| formula | symmetry | theory | result |
|---|---|---|---|
| Ag$_{8}$Ga$_{3}$ | C2/m | r²SCAN | unscreened free-carrier plasma energy ħω_p 6.98 eV; lowest bare plasma energy over all polarisations 6.51 eV; −ε$_{1}$/ε$_{2}$ at 633 nm 1.2; α$_{s}$ (opaque sample) 21 %; daylight transmittance of a 10 nm film 28 %; width of the hyperbolic frequency range 0.00 eV |
| ZnAmCl$_{4}$ | I4$_{1}$/a | r²SCAN+rVV10 | hull distance 22 meV/atom; E$_{coh}$ 3.60 eV/atom; calculated density 5.11 g/cc; formation enthalpy with spin-orbit coupling -1.966 eV/atom |